Simulation summary

PBEsol gives In2Pt2CdAl (P-4m2, tetragonal) (lattice fixed to that of MgCdPt2In2) a DOS within ~0.2 eV of E_F of 0.378 states/eV per atom.
PBEsol gives Sn2CdMgSbAs3 (Cm, monoclinic) a DOS within ~0.2 eV of E_F of 0.081 states/eV per atom.